At the r2SCAN level, Ag2CdSiSe3S (space group Pmn21) (temperature: 300) shows a lattice thermal conductivity along c at 300 K by the Boltzmann equation in r2SCAN of 0.74 W/(m K). According to r2SCAN+rVV10, Cd₂MgSe₃ (space group Cmc2₁) (temperature: 300) has a lattice thermal conductivity along c at 300 K by the Boltzmann equation in r2SCAN of 4.08 W/(m K). At the r2SCAN level, BeCd₂Te₃ (space group Cmc2₁) (temperature: 300) shows a lattice thermal conductivity along c at 300 K by the Boltzmann equation in r2SCAN of 4.84 W/(m K). At the r2SCAN level, GaAlAsP (space group R3m) (temperature: 300) shows a lattice thermal conductivity along c at 300 K by the Boltzmann equation in r2SCAN of 38.98 W/(m K).